According to DFT-r2SCAN, gallium antimonide (GaSb) (space group F-43m, cubic) (in uniaxial strain normal to (111), lateral lattice held) has a distance between the Ga-Sb neighbours that the load stretches most (at 0% tensile strain) of 2.657 Å, a distance between the Ga-Sb neighbours that the load stretches most (at 1.2% tensile strain) of 2.677 Å, a distance between the Ga-Sb neighbours that the load stretches most (at 3% tensile strain) of 2.711 Å, a distance between the Ga-Sb neighbours that the load stretches most (at 6% tensile strain) of 2.774 Å, a distance between the Ga-Sb neighbours that the load stretches most (at 9% tensile strain) of 2.845 Å and a distance between the Ga-Sb neighbours that the load stretches most (at 12% tensile strain) of 2.931 Å.
At the rev-vdW-DF2 level, the band of the antisymmetric Si-C stretch of CH3 bonded to Si (mixed with the rock of CH3 bonded to Si; the lower in wavenumber of 2 such; 2 modes per cell) at the reacting site after the step SiMe3Cl → SiMe3* + Cl* on clean TiN(100) (1.2 nm² cell) (remark: such values missed their lab check in r2SCAN+rVV10; the product may have lower forms) shows a harmonic wavenumber (intensity-weighted mean) of 651 cm-1.
At the ωB97X-D3(BJ) level, the transition state of the gas-phase addition WOF4 + SiH3N(CH3)2 → W(N(CH3)2)(SiH3O)F4 (singlet path) shows a Si-N distance (breaking bond) of 2.03 Å, a Si-N Mayer bond order (breaking bond) of 0.56, a W-N distance (forming bond) of 2.13 Å, a W-N Mayer bond order (forming bond) of 0.69, a Si-O distance (forming bond) of 1.85 Å and a Si-O Mayer bond order (forming bond) of 0.64.
According to PBEsol ΔSCF on r2SCAN+rVV10 geometries, a C atom (in a molecule with no bond to the surface; bonded to 3 H and C; one of 3 alike) of intact adsorbed AsEt3 on hydroxylated α-cristobalite SiO2(101) (single silanols, 4.9 OH/nm²) (coverage 0.61 per nm²) (remark: its lab check passed, but had no case like this) has a core-level C 1s binding energy (from the vacuum level of the adsorbate-free surface, calibrated to one measured line) of 290.11 eV.
According to DFT-r2SCAN, a near-interface V_Ga for SiO2 on polar-face Al0.25Ga0.75N (5.8 Å into the Al0.25Ga0.75N from interface 1, the metal face, (0001), of Al0.25Ga0.75N against SiO2, at a site bonded to 4 N) (remark: one site in one model; the defect moves or rebonds away from this site; not converged with the cell's size; an unsure charge correction; the same calculation in HSE06 missed its lab check) has a transition level above valence band of Al0.25Ga0.75N (+3/+2) of 0.51 eV.
According to RPBE at r2SCAN's lattice, the vacancy-nitrogen pair (V_La–N_O) in hexagonal La2O3 (charge +2, at a 4-fold site of O, C1 symmetry, local vibrational mode: the highest of 3, mainly a stretch of O-N) (remark: its lab check passed, but had no case like this) has a harmonic wavenumber of 1300 cm-1.
At the r2SCAN ΔSCF level, the sulfur-magnesium pair (S_O–Mg_Ga) in beta-Ga2O3 (charge +3, on the O site with 3 Ga at 1.84 to 1.94 Å and the Ga site with 6 O at 1.94 to 2.07 Å, atom: O with 1 S at 1.61 Å, 1 Ga at 1.94 Å and 1 Mg at 2.20 Å, 1.6 Å from the defect) (remark: such values missed their lab check) shows a core-level O 1s binding-energy shift (relative to the same site in the perfect crystal) of 3.09 eV, a core-level O 1s binding-energy shift (relative to the mean over O's sites in the perfect crystal) of 2.86 eV, an initial-state part of the O 1s shift (relative to the same site in the perfect crystal) of 3.02 eV and a final-state (screening) part of the O 1s shift (relative to the same site in the perfect crystal) of 0.07 eV.
At the optB88-vdW//rev-vdW-DF2 level, Si3H8_ads + Cl_ads → SiH3SiH2SiH2_ads + HCl_ads on mixed Ni/Si-terminated NiSi(111) pre-covered with 6.9 Cl per nm² (1.16 nm² cell) (remark: the same calculation in rev-vdW-DF2 missed its lab check on clean surfaces' barriers; the surface itself rearranges) shows a reverse activation barrier from the separately adsorbed products of 1.11 eV.
According to RPBE//rev-vdW-DF2, the elementary step BH2OC(CH3)(CHC(CH3)(O))* → BHOC(CH3)(CHC(CH3)(O))* + H* over the Mo(111) slab (remark: a lower, chelated state may have been missed) has an activation barrier from the adsorbed reactant of 0.01 eV.
At the optB88-vdW//rev-vdW-DF2 level, atomic I adsorbed on Si-terminated CoSi2(111) precovered with 4.0 (Cp) per nm² (1.49 nm² cell) (remark: the same calculation in rev-vdW-DF2 missed its lab check on clean surfaces; the layer rearranges into a higher form than its reference, and a lower one may exist; the layer has a lower arrangement that the search missed) shows an adsorption energy (negative if bound) of -2.30 eV.
According to PBE0-D3(BJ)/SMD//B3LYP-D4, the aqueous cleavage of the Si-H bond of Si(OSiH3)(SiH3)2-H (a cluster model of silicon's native oxide) by HF with H3O⁺ (3 further explicit waters, etchant at 1 mol/L, its parts already together, associative path) (remark: this method missed its lab check) has a Gibbs energy barrier at 25 °C (largest rise from the reactants or any minimum reached first) of 80.6 kJ/mol and a log10 of the Eyring rate per bond in s⁻¹ (25 °C, 1 mol/L of preassociated etchant) of -1.3.
At the DFT-r2SCAN level, an O atom (bonded to 3 Ga; 2.91 Å from the defect) at an O vacancy (charge +2; the missing O was bonded to 1 In and 2 Ga; nearest metals Ga at 2.4 Å, Ga at 2.6 Å, In at 2.6 Å, In at 3.0 Å and Ga at 3.1 Å) in amorphous In-Ga oxide (In:Ga = 1:5) (remark: not checked against measurements; a learned potential made the glass; includes a lasting rearrangement of the glass; without the cell's charged background, about 0.2 eV higher per unit of positive charge; with the core hole its sign may differ) shows an initial-state O 1s binding-energy shift (relative to its element's mean in the defect-free film) of 0.21 eV and an initial-state O 1s binding-energy shift (relative to the same atom without the defect) of -0.05 eV.
According to RPBE on r2SCAN geometries, vacancy-assisted diffusion of substitutional rhodium on nitrogen sites in titanium aluminum nitride (TiAlN2) (space group I41/amd, tetragonal) (an ordered alloy) (remark: not checked against measurements) has a solute-vacancy binding energy (positive if they attract) of 0.95 eV.
According to LAK ΔSCF on r2SCAN geometries, a Hf atom (bonded to 6 O at 2.01 to 2.78 Å, 1 F at 2.14 Å and 1 N at 2.73 Å; bonded to the added F; 2.8 Å into the amorphous HfO2 from the electrode's outer plane) at F on O's site (2.0 Å into the amorphous HfO2 from the electrode's outer plane) in a stack of non-crystalline HfO2 confined between the (001) faces of two TiN electrodes (remark: atoms' shifts narrowly missed their lab check; one small model of the interface; the stack has a lower, rebuilt form; without the defect, a final state screened by an electron from the metal, up to 1 eV under the poorly screened one; a final state screened by an electron from the metal, up to 1 eV under the poorly screened one; the frozen core made Hf's shifts 21% too large in test molecules) has a core-level Hf 4f binding-energy shift (relative to the same atom without the defect) of 0.23 eV.
At the rev-vdW-DF2 level, the reaction Rh(C2H4)2(Cp)* + O* → Rh(C2H4)2* + cyclo[CH(O)CHCHCHCH]* on Rh(100) (remark: this method puts whole depositions too far uphill; an adsorbate's ring lies on the surface, and has nearly left its metal) shows a reaction energy (each species adsorbed separately) of -0.45 eV.
According to TASK, an O vacancy with added H and F near the interface of SiO2 on the polar faces of 4H-SiC (0.9 Å into the amorphous SiO2 from interface 1, the Si face, (0001), of 4H-SiC against SiO2) (remark: one site in one model; its depth differs with its charge; the same calculation in HSE06 missed its lab check) has a transition level above valence band of 4H-SiC (+2/0) of 0.74 eV.
At the PBEsol on HSE06 geometries level, the yttrium-nitrogen pair (Y_Zr–N_O) in monoclinic ZrO2 (space group P21/c, monoclinic) (charge +1, spin 1/2, on the O site with 3 Zr at a mean 2.09 Å, about C1 symmetry, nucleus: O with 3 Zr at 2.08 to 2.17 Å, 2.63 Å from the atom with the most spin) shows an isotropic ¹⁷O hyperfine coupling a of -3.80 MHz, an axial ¹⁷O hyperfine coupling b (A∥ = a + 2b) of -6.03 MHz, a quadrupole coupling eQVzz/h of ¹⁷O of 0.47 MHz and a net spin on the atom (in its Voronoi cell) of 0.040 electrons.
At the optB88-vdW//rev-vdW-DF2 level, the reaction Ni(CH2CHCH2)(Cp)* + H* → Ni(CH2CHCH2)* + CpH* on Si-terminated NiSi2(111) precovered with 5.2 H per nm² (1.15 nm² cell) (remark: the same calculation in rev-vdW-DF2 missed its lab check on clean surfaces' barriers; the barrier may be too high, as the path starts above the reactants' lowest state; the barrier may be too low, as DFT didn't follow the whole path; a lower path may have been missed; DFT didn't follow the whole path) shows an activation barrier from the separately adsorbed reactants of 1.17 eV.
At the HSE06 ΔSCF on r2SCAN+rVV10 geometries level, a C atom (in a molecule with no bond to the surface; bonded to 3 H and C) of intact adsorbed HexSH on (0001)-oriented α-Al2O3 with its surface hydroxylated to 15.3 bridging OH per nm² (coverage 0.73 per nm²) (remark: its lab check passed, but had no case like this) shows a core-level C 1s binding energy (from the vacuum level of the adsorbate-free surface, calibrated to one measured line) of 289.49 eV.
At the HSE06 on r2SCAN geometries level, an O atom (bonded to 2 In and 2 Zn; 3.37 Å from the defect) at interstitial H (charge +1; as a hydroxyl; nearest metals Zn at 2.5 Å, In at 2.6 Å, Zn at 2.6 Å, Zn at 2.6 Å and In at 3.0 Å) in amorphous indium zinc oxide with an atomic In:Zn ratio of 1:2 (remark: such values missed their lab check; a learned potential made the glass; includes a lasting rearrangement of the glass) shows a quadrupole coupling C_Q of ¹⁷O of -2.22 MHz.
At the DFT-r2SCAN level, an O atom (neighbours Ga at 1.88 Å (which has 5 O), Ga at 1.89 Å (3 O), Zn at 2.01 Å (4 O); 2.89 Å from the defect) at an O vacancy (charge +1; the missing O was bonded to 3 Ga; nearest metals Ga at 1.9 Å, Ga at 2.1 Å, Ga at 2.9 Å, Ga at 3.0 Å and Zn at 3.5 Å) in amorphous gallium zinc oxide with an atomic Ga:Zn ratio of 5:1 (remark: not checked against measurements; a learned potential made the glass; this form is never the stable one in HSE06) shows an isotropic ¹⁷O hyperfine coupling of -47.9 MHz, a principal ¹⁷O hyperfine value (smallest in size) of -36.6 MHz, a principal ¹⁷O hyperfine value (middle in size) of -36.8 MHz and a principal ¹⁷O hyperfine value (largest in size) of -70.1 MHz.
At the r2SCAN+rVV10 + harmonic transition-state theory on rescaled rev-vdW-DF2 geometries and vibrations level, P penetration into Pd(111) (1.7 P atoms/nm², from its most stable site up to 2.15 Å deep to that 2.15 to 4.3 Å deep) (remark: not checked against measurements) shows a log10 of the rate constant in s⁻¹ (200 °C) of -23.1, a log10 of the rate constant in s⁻¹ (300 °C) of -16.8 and a log10 of the rate constant in s⁻¹ (400 °C) of -12.4.
According to PBE0-D3(BJ)/SMD//B3LYP-D4, the Si–N bond-breaking reaction of Si(NH2)3-NHSiH3 (a cluster representing silicon nitride) with HF and H3PO4 in water (3 further explicit waters, etchant at 1 mol/L, its parts already together, associative path) (remark: this method missed its lab check) has a Gibbs energy of the fifth transition state relative to the separated reactants (Si-N breaks, 25 °C) of -80.4 kJ/mol.
At the r2SCAN on r2SCAN+rVV10 geometries level, one He atom in amorphous-phase LaAlO3 (at one cell's lowest site, centred 2.5 Å from the nearest atom of the undisturbed glass, closest contact He to O 2.53 Å) (remark: not checked against measurements; a learned potential made the glass) shows a solution energy (from the free gas, negative if bound) of 0.27 eV.
At the r2SCAN+rVV10 level, the band of the Ga-O stretch of OH bonded to Ga (the lower in wavenumber of 2 such; one mode per cell) at the reacting site before the step O-H* + O-AlMe2* → (O)2AlMe* + CH4 (earlier: AlMe3 monomer binds at O-H and loses Me as CH4) on OH-terminated amorphous InGaZnO4 (6.9 OH nm⁻²) (1.2 nm² cell) (remark: one small patch, and a learned potential made the glass; noisy force constants) shows a Cartesian force constant between the bond's two atoms (along the bond) of 16.1 eV/Å².
According to DFT-HSE06, the rhodium interstitial in c-Si (charge +1, spin 1, about Td symmetry, nucleus: Si with 4 Si at 2.35 to 2.36 Å, 4.54 Å from the atom with the most spin, mean of 12 alike) has a net spin on the atom (in its Voronoi cell) of 0.021 electrons, a net s spin on the atom (in its PAW sphere) of 0.002 electrons, a net p spin on the atom (in its PAW sphere) of 0.009 electrons and a net d spin on the atom (in its PAW sphere) of 0.001 electrons.
According to r2SCAN+rVV10, non-polar orthorhombic (Pbcn) Hf0.5Zr0.5O2 with Y on 3.12% of the cation sites and H on 1.56% of the anion sites (stress-free, one quasi-random Zr16Hf15YO63H cell) (remark: not checked against measurements) has a shortest edge of the pseudocubic cell of 4.982 Å, a middle edge of the pseudocubic cell of 5.196 Å and a longest edge of the pseudocubic cell of 5.657 Å.
According to DFT-PBEsol, an ordered alloy with As on 1 of 16 Cu sites in Cu (space group Fm-3m) (neutral Cu15As cell of symmetry Im-3m, in tension along [110], other stresses relaxed) has a true tensile stress (at 1% tensile strain) of 1.31 GPa, a true tensile stress (at 2.5% tensile strain) of 2.85 GPa, a true tensile stress (at 5% tensile strain) of 4.40 GPa, a true tensile stress (at 6.2% tensile strain) of 4.79 GPa, a true tensile stress (at 7.5% tensile strain) of 4.89 GPa and a true tensile stress (at 8.8% tensile strain) of 4.81 GPa.
At the level of a mean-field microkinetic model on optB88-vdW//rev-vdW-DF2 (worse than guessing on published processes), thermal ALD of Ni2Al3 on Al-terminated Ni2Al3(10-11) from NiCp2, then AlCl3, then H2 (doses: 10 Pa for 2 s then 100 Pa for 10 s then 100 Pa for 10 s, with 5 s purges) (remark: this model missed its lab check; the model has no sink for the precursor's carbon, so any that stays limits growth; no growth of Ni2Al3, with solid C favoured; that may be false, as this functional puts deposition too far uphill) shows a net Al growth per cycle (200 °C) of 0.00 atoms/nm² and a net Ni growth per cycle (200 °C) of 0.0064 atoms/nm².
According to ωB97M-V//r2SCAN+rVV10, the ligand transfer F* + SiCl4 → Cl* + SiFCl3, which hands Cl to a top Ga atom (originally bonded to 5 F; already with 1 Cl in place of as many F) on GaF3(01-12) surface at its five-coordinated site (2.01 nm² cell) (remark: not checked against measurements; other bonds change too) has a reaction energy (from the separated reactants to the adsorbed products, before desorption) of -1.29 eV.
According to r2SCAN with half a core hole, an O atom (neighbours Ga at 1.87 Å (which has 5 O), In at 2.17 Å (6 O), In at 2.28 Å (6 O), In at 2.41 Å (6 O)) in amorphous indium gallium oxide with an atomic In:Ga ratio of 2:1 (defect-free, quenched sample 8, 1 eV broadening, energy scale calibrated to ZnO's measured peak) (remark: such values missed their lab check; a learned potential made the glass) has an onset of the O K-edge absorption (where the cross-section reaches 0.25 Mb) of 532.15 eV, a centroid of the O K-edge absorption (over 528 to 548 eV) of 538.51 eV, a peak energy of the O K-edge absorption (1st of 2 peaks) of 534.7 eV and a peak energy of the O K-edge absorption (2nd of 2 peaks) of 540.0 eV.
According to harmonic transition-state theory on r2SCAN+rVV10//rev-vdW-DF2, the reaction Cu(hfac)(cod)* → Cu(hfac)* + cod* on Al-terminated θ-CuAl2(001) precovered with 13.7 H per nm² (1.83 nm² cell, cod: 1,5-cyclooctadiene, hfac: hexafluoroacetylacetonate) (remark: the same calculation in rev-vdW-DF2 missed its lab check on clean surfaces' barriers; the barrier may be too high, as the path starts above the reactants' lowest state; the surface itself rearranges; the layer rearranges into a higher form than its reference, and a lower one may exist; may include a further rebuilding of the surface; the path may rise further; any barrier to entering the layer is left out; only an estimate, as no saddle converged; may be too fast, as any rise to the separated fragments isn't counted; further bonds break past the saddle) has a log10 of the reaction probability per collision from the gas (300 °C, if the layer doesn't block it) of 0.0.